DFT results

MnFe2PtPd8 (Pmm2, No. 25); PET-OMat-S (machine-learned potential); polycrystalline shear modulus in the Voigt-Reuss-Hill approximation 63.73 GPa; E_VRH 167.7 GPa
Al6PAs2Sb3 (P3m1); PBE; computed E_g 0.5 eV